{"formula": "ZnIn2Se4", "case": "atomically thin sheet", "xc": "HSE03", "remark": "doubtful", "electron affinity χ [eV]": 6.56}
{"formula": "La2Zr2GeO9", "sg": "C2/m", "case": "P substituting for O (site 3 of 7), 1 in 18", "xc": "r²SCAN+D3(BJ)-ATM", "calculated energy gap between occupied and unoccupied states [eV]": 0.720}
{"formula": "Y8Co3CuS4", "sg": "Cm", "xc": "r2SCAN meta-GGA", "DOS near EF (about ±0.4 eV) [states/eV per atom]": 0.631, "ΔE_mix vs. Cmcm Y2CuS and Cmcm Y2CoS [meV/atom]": 38.93}
{"formula": "Ge2Si5C5Sn2", "sg": "R3m, rhombohedral", "xc": "rev-vdW-DF2", "DOS near EF (about ±0.4 eV) [states/eV per atom]": 0.127}
{"formula": "Mn3FeCo4", "sg": "Pmm2, orthorhombic", "xc": "MACE-MPA-0 (machine-learned potential)", "speed of sound (shear waves, polycrystal) [km/s]": 3.052, "Debye temperature derived from elastic moduli [K]": 459.7}
{"formula": "CaZnSbH", "sg": "R3m, rhombohedral", "case": "(11-20) facet, 8.6 Å thick film", "xc": "BLYP+D3(BJ)", "ionization potential [eV]": 3.81}
{"formula": "La2PtZn3Ga4", "sg": "P-4m2", "case": "neutral Zn interstitial, 30-atom cell, from the pure elements", "xc": "rev-vdW-DF2", "remark": "doubtful: it includes the strain energy of another functional's geometry", "formation energy [eV]": 1.85}
{"formula": "PdZn2F6", "sg": "P-31m", "xc": "SG4", "remark": "doubtful: a missing or small moment may come from starting with too little spin, or none", "DOS near EF (about ±0.4 eV) [states/eV per atom]": 0.563}
{"formula": "W3MoSe8", "sg": "P-6m2, hexagonal", "case": "Te incorporated on the Se sublattice (Te_Se) (site 4 of 4), 1 out of 24", "xc": "r²SCAN+D3(BJ)", "energy of substitution [eV]": 0.90}
{"formula": "RhPtNi2", "sg": "I-4m2, tetragonal", "case": "(100) facet, 3.6 Å thick film", "xc": "PBEsol+DMFT", "largest persistent d-electron local moment in the paramagnet [Bohr magnetons]": 0.615, "maximum short-time (τ = 0) d-shell moment [Bohr magnetons]": 1.292, "quasiparticle mass enhancement": 2.205}
{"formula": "CdHg4Se2Te3", "sg": "I-4m2, tetragonal", "case": "(100) facet, 9.0 Å thick film", "xc": "r²SCAN+D4", "ionization potential [eV]": 5.32}
{"formula": "CaLaGaSi", "sg": "Amm2, orthorhombic", "case": "neutral He interstitial (He_i), calculated in a cell of 28 atoms", "xc": "N12", "DOS near EF (about ±0.4 eV) [states/eV per atom]": 0.600}